Task: estimate the rev-vdW-DF2 result for the band of the bend of CH bonded to two C and Hf (the 6th highest in wavenumber of 6 such; 3 modes per cell) at the reacting site before the step O-Hf(C5H5)(NMe2)(OH)* + H2O → O-Hf(C5H5)(OH)2* + HNMe2 (earlier: HfCp(NMe2)3 binds at O-H and loses NMe2 as HNMe2, then H2O replaces the grafted group's NMe2 with OH, releasing HNMe2) on α-cristobalite SiO2(101) with 4.9 single silanols per nm² (1.6 nm² cell) (remark: such values missed their lab check in r2SCAN+rVV10).
Answer: intensity-weighted ⟨ν̃_harm⟩ 794 cm⁻¹